We ran RPBE on r2SCAN geometries on vacancy-mediated germanium diffusion in hexagonal Ti₂AlN (space group P6₃/mmc) (on Al's site, paired with a vacancy of Al) (remark: the same calculation in r2SCAN missed its lab check; diffusion in real samples may be far faster) and found that its Q with thermal equilibrium vacancies (relative to bulk Al) is 3.50 eV.
We ran PBEsol on r2SCAN geometries on Bi migration by the vacancy mechanism in Ti5Si3 (space group P63/mcm) (on Ti's site, paired with a vacancy of Ti, rich limits set by the pure elements or spontaneous vacancies, ignoring other compounds) (remark: the same calculation in r2SCAN missed its lab check; diffusion in real samples may be far faster) and found that its Q with thermal equilibrium vacancies (Ti-rich limit) is 5.08 eV and its Q with thermal equilibrium vacancies (Si-rich limit) is 3.73 eV.
When vacancy-mediated rhodium diffusion in tetragonal NbAl₃ (space group I4/mmm) (on Al's site, paired with a vacancy of Al, rich limits set by the pure elements or spontaneous vacancies, ignoring other compounds) is calculated with RPBE on r2SCAN geometries (remark: the same calculation in r2SCAN missed its lab check; diffusion in real samples may be far faster), the Q with thermal equilibrium vacancies (Nb-rich limit) is 3.39 eV and the Q with thermal equilibrium vacancies (Al-rich limit) is 3.95 eV.
We ran r2SCAN meta-GGA on vacancy-mediated platinum diffusion in trigonal W₂C (space group P-31m) (on W's site, paired with a vacancy of W, rich limits set by the pure elements or spontaneous vacancies, ignoring other compounds) (remark: this method missed its lab check; diffusion in real samples may be far faster) and found that its Q with thermal equilibrium vacancies (W-rich limit) is 4.00 eV and its Q with thermal equilibrium vacancies (C-rich limit) is 3.96 eV.